First-principles data

crystal & symmetry & method & volume per atom [Å^3/atom] \\
\hline
LiMgHgSb & F-43m & r²SCAN & 21.8 \\
Rb$_{2}$KTlBr$_{4}$ & P2/m & MACE-MPA-0 (machine-learned potential) & 40.4 \\
ordered AlP$_{0.25}$As$_{0.75}$ & R3m & r²SCAN & 22.2 \\
BiScSb$_{2}$S$_{6}$ & R3m & r2SCAN+D3(BJ)-ATM & 24.1 \\
InAsO$_{4}$ (indium arsenate) & I4$_{1}$/a & HSE06 & 10.9 \\
Sc$_{2}$IrCu & Immm & HSE06 & 16.8 \\
Cr$_{2}$Mn & Cmcm & PBEsol & 10.9 \\
La$_{2}$PtAu & R3m & LAK & 30.9 \\
AlPGeS & P3m1 & r2SCAN+D3(BJ) & 21.9 \\
RuTi3CN & Amm2 & SOGGA & 11.9 \\
LaPtAs & I4$_{1}$md & HSE03 & 22.6 \\
AlAgCu$_{2}$ & P4mm & MACE-MPA-0 (machine-learned potential) & 14.0 \\